Computed values

crystal; symmetry; system; theory; remark; result
Cd3Zn3S5Se; No. 156; -; Stillinger-Weber (force field); -; lowest zone-center optical phonon frequency (negative if imaginary) 42.48 1/cm
indium zirconium fluoride In2ZrF6; No. 12; uniaxial strain ε = +1% along [100]; DFT (r2SCAN); -; "lowest zone-center optical phonon frequency (negative if imaginary) 30.34 1/cm; long-wavelength index of refraction (isotropic average) 1.778"
Sn2Ge4SeTe5; No. 156; -; PET-MAD-S 1.6 (machine-learned potential); -; lowest zone-center optical phonon frequency (negative if imaginary) 28.19 1/cm
niobium arsenide NbAs2; No. 181; -; hybrid DFT (HSE06); -; lowest zone-center optical phonon frequency (negative if imaginary) 85.58 1/cm
Ga6P2AsSb3; No. 156; -; DFT (PBEsol); -; lowest zone-center optical phonon frequency (negative if imaginary) 32.38 1/cm
YCrF6; Fm-3m; on the lattice of YTiF6; DFT (r2SCAN); -; lowest zone-center optical phonon frequency (negative if imaginary) 71.30 1/cm
PdAl2; Fm-3m; +3.6% biaxial strain in the (001) plane, other dimensions held; MEAM (force field); -; lowest zone-center optical phonon frequency (negative if imaginary) 181.6 1/cm
Cs2K3NaH4F2; No. 5; +1% (001) biaxial strain; DFT (PBEsol); -; "lowest zone-center optical phonon frequency (negative if imaginary) -53.01 1/cm; ε_∞ (isotropic average) 2.702; long-wavelength index of refraction (isotropic average) 1.644"
L12 FePt3; No. 221; +0.8% (001) biaxial strain; MEAM (force field); not the ground state; lowest zone-center optical phonon frequency (negative if imaginary) 119.0 1/cm
In6Al2N5As3; No. 8; -; PET-OMat-S (machine-learned potential); -; lowest zone-center optical phonon frequency (negative if imaginary) 41.54 1/cm
CdZn4S3Te2; No. 160; P = 2 GPa; MACE-MPA-0 (machine-learned potential); -; lowest zone-center optical phonon frequency (negative if imaginary) 23.97 1/cm
NbBS; No. 166; fixed NbBSe cell; r2SCAN+D3(BJ); -; lowest zone-center optical phonon frequency (negative if imaginary) 133.1 1/cm
Nb-Cr-Fe compound Nb2CrFe; No. 225; -; DFT (PBEsol); -; lowest zone-center optical phonon frequency (negative if imaginary) 226.4 1/cm
beryllium mercury sulfide BeHgS2; No. 122; -; MACE-MPA-0 (machine-learned potential); -; lowest zone-center optical phonon frequency (negative if imaginary) 49.45 1/cm
SbCrF6; No. 148; -; DFT (r2SCAN); -; lowest zone-center optical phonon frequency (negative if imaginary) 114.5 1/cm
titanium tantalum gallium carbide TiTaGaC; No. 164; +1.5% (0001) biaxial strain; DFT (PBEsol); -; lowest zone-center optical phonon frequency (negative if imaginary) 77.76 1/cm